Calculated properties

compound	space group	system	method	remark	result
splitting of the silicon–oxygen bond in Si(OH)3-OB(OH)3⁻, a molecular model of borosilicate glass, on reaction with HF in water	-	3 added explicit waters, c(etchant) = 1 mol/L, along the associative path	ωB97M-V/C-PCM//B3LYP-D4	this method missed its lab check	Gibbs energy barrier at 25 °C (largest rise from the reactants or any minimum reached first) 74.1 kJ/mol; log10 of the Eyring rate per bond in s⁻¹ (25 °C, 1 mol/L of etchant) -0.2
Ru(0001) surface with a 1/4 ML p(2×2) oxygen adlayer in hcp hollow sites	-	C atom (bonded to O and Ru, and to 3 Ru of the surface; one of 3 alike) of intact adsorbed tricarbonyl(1,3-cyclohexadiene)ruthenium, coverage = 0.99/nm2	PBEsol ΔSCF on r²SCAN+rVV10 geometries	its lab check passed, but had no case like this	core-level C 1s binding energy (from the Fermi level, calibrated to one measured line) 285.67 eV
a-SiO2 with a surface OH coverage of 4.1 per nm²	-	full inhibitor layer of aniline (bound by aniline + OH* → C6H6N* + H2O), supercell area 1.45 nm², surface density 3.4 molecules per nm²	r²SCAN+rVV10	one patch of a glass that a learned potential made; the full layer is unfavourable at 200 °C and 100 Pa; the slab has a lower form; this layer may not form	diameter of the widest opening once the most weakly held molecule is removed 4.3 Å; fraction of the surface covered by the molecules' van der Waals spheres 0.81; diameter of the widest opening 3.2 Å; mean height of the molecules' top atoms above the surface 3.9 Å
amorphous InGaZnO4 surface at a coverage of 6.9 OH per nm²	-	Cl atom (in ClF; bonded to F, and to O of the surface; accepting an H bond from O) of reacted ClF3 (split into ClF2O (with O from the slab, on In) and F (on In)), coverage = 0.86/nm2	r²SCAN+rVV10	one small patch, and a learned potential made the glass; the surface is metastable, as it has a lower form; other products may be lower	bond length Cl-F 1.79 Å; bond length Cl-O (to the surface) 1.52 Å; hydrogen-bond length from H to its acceptor (accepted from O) 2.46 Å; height above the adsorbate-free surface's top heavy atom 0.8 Å
bare Ge(100) in the p(2×2) buckled-dimer reconstruction	-	surface Ge atom (bonded to 3 Ge, and to Hf of the adsorbate; 0.2 Å below the adsorbate-free surface's top heavy atom; one of 2 alike) beside the adsorbed product of the step Hf(NEtMe)4 → Hf(NEtMe)3* + NEtMe*, coverage = 0.78/nm2	HSE06 ΔSCF on r²SCAN+rVV10 geometries	its lab check passed, but had no case like this; a 3p hole stands in for the 3d one; the product may have lower forms	core-level Ge 3d5/2 binding energy (from the vacuum level of the adsorbate-free surface, calibrated to one measured line) 33.45 eV; core-level Ge 3d5/2 binding-energy shift (relative to the substrate's own line) -0.37 eV
non-crystalline Si3N4 with 4.3 surface NH2 and 4.3 surface NH per square nanometer	-	reaction N-H* + RuCpEt(CO)2 → N-RuEt(CO)2* + CpH (RuCpEt(CO)2 = dicarbonyl(cyclopentadienyl)(ethyl)ruthenium) at a full inhibitor layer of acetic acid (bound by AcOH + NH2* → C2H3O2* + NH3; 4.3 per nm²), 1.16 nm² supercell, gas pressure 10 Pa	transition-state theory on rev-vdW-DF2//r²SCAN+rVV10	not checked against measurements; its edge-sharing tetrahedra may be unusually reactive; one patch of a glass that a learned potential made; the slab has a lower form; with estimated vibrations	log10 of the net rate per site in s⁻¹, ignoring competing reactions (150 °C) -27.1; log10 of the net rate per site in s⁻¹, ignoring competing reactions (250 °C) -22.3; log10 of the net rate per site in s⁻¹, ignoring competing reactions (350 °C) -18.9
gas-phase silylation SiHCl3 + SiHCl3 → Si2Cl6 + H2	-	-	PBE0-D3(BJ)//ωB97X-D3(BJ)	not checked against measurements	activation enthalpy at 298 K (from separated reactants, singlet path) 264.0 kJ/mol
fluorinated monoclinic HfO2(-111), with 18.3 F per nm²	-	surface F atom (bonded to Hf; 0.5 Å below the adsorbate-free surface's top heavy atom; one of 2 alike) beside intact adsorbed pyridine, coverage 0.76 per nm²	PBEsol ΔSCF on r²SCAN+rVV10 geometries	its lab check passed, but had no case like this; the surface is metastable, as it has a lower form; a bond of the surface opens	core-level F 1s binding energy (from the vacuum level of the adsorbate-free surface, calibrated to one measured line) 691.06 eV
an isolated pair of neutral Cr atoms	-	lowest electronic state found, head-on collision, by centre-of-mass energy	scalar-relativistic LDA	not checked against measurements	distance of closest approach (at 1 eV) 1.310 Å; distance of closest approach (at 3 eV) 1.270 Å; distance of closest approach (at 10 eV) 1.183 Å; distance of closest approach (at 30 eV) 1.053 Å; distance of closest approach (at 100 eV) 0.863 Å; distance of closest approach (at 300 eV) 0.684 Å
t-Hf0.5Zr0.5O2 (space group P42/nmc) with 6.25% Ge on cation sites and 3.12% uncompensated V_O per O site	-	relaxed lattice parameters and positions (zero stress), one Hf15Zr15Ge2O62 SQS, no configurational averaging	HSE06 on r²SCAN+rVV10 geometries	not checked against measurements	highest filled level relative to the polar Pca21 phase's (aligned at the anions) 0.35 eV; lowest empty level relative to the polar Pca21 phase's (aligned at the anions) 0.65 eV
gas-phase reaction Rh(allyl)(cod) + NH3 → Rh(NH2)(cod) + propene	-	cod: 1,5-cyclooctadiene	CCSD(T)//PBE0-D3(BJ)	not checked against measurements; the saddle lies below the separated products; the barrier from the reactants' complex may be much higher	activation enthalpy at 298 K (one step, from separated reactants) 79.0 kJ/mol
orthorhombic titanium silicide TiSi2	No. 70	N_i defect, P_NH3 = P_H2 = 1 bar, solid solution only, compounds not considered	r²SCAN+rVV10 on rescaled r²SCAN geometries	not checked against measurements	log10 of the solubility in N atoms per host atom (100 °C) -14.6; log10 of the solubility in N atoms per host atom (400 °C) -7.6; log10 of the solubility in N atoms per host atom (800 °C) -4.2
SiH2Cl on the silicon-terminated IrSi(011) surface, Miller index referred to axes b < a < c	-	-	optB88-vdW//rev-vdW-DF2	the same calculation in rev-vdW-DF2 missed its lab check	formation energy (against SiH4(g), HCl(g) and H2(g)) -2.32 eV
amorphous In-Ga-O with In:Ga = 3:1	-	In atom (with a share of the trapped electrons; neighbours O at 2.10, 2.14, 2.19, 2.21 and 2.32 Å; nearest metal In at 3.00 Å; 2.23 Å from the defect) at an O vacancy (charge 0; the missing O was bonded to 3 In; nearest metals In at 1.8 Å, In at 2.2 Å, In at 2.3 Å, In at 2.8 Å and Ga at 3.8 Å)	r²SCAN	a learned potential made the glass	gain of s electrons in the atom's sphere (relative to the same atom without the defect) 0.05
MgO	Fm-3m	Zn on Mg's site, in the growth that favours it most, with chemical potentials relative to the elements of 0 eV for Zn and -2.66 eV for Mg	r²SCAN with HSE06 band edges	not checked against measurements	formation energy with Fermi level at valence band top (charge 0) 0.18 eV; formation energy with Fermi level in mid gap 0.18 eV
gaseous AsH2(OSiMe3)⁻	-	doublet, anion of: (trimethylsiloxy)arsine	ωB97X-D3(BJ)	-	Hirshfeld charge on the As atom -0.15 e; Hirshfeld charge on each lone H on the central As -0.05 e; Hirshfeld charge on the trimethylsiloxo ligand -0.74 e; Hirshfeld spin population on the As atom 0.74; Hirshfeld spin population on each lone H on the central As 0.02; Hirshfeld spin population on the trimethylsiloxo ligand 0.22